Simulation summary

crystal & space group & case & functional & result \\
\hline
SnGe$_{11}$ & C222, no. 21 & -1.5% biaxial strain in the (010) plane, other dimensions held & PET-OMat-S (machine-learned potential) & energy relative to the unstrained cell 4.504 meV/atom; mean in-plane stress, positive in tension -1.988 GPa \\
WFe$_{2}$Ni & P4/mmm, no. 123 & +0.8% biaxial strain in the (001) plane & PBEsol+DMFT & largest lasting moment of a d shell in the paramagnet 0.496 μB; largest instantaneous moment of a d shell 1.825 μB; mass enhancement of the quasiparticles 1.659 \\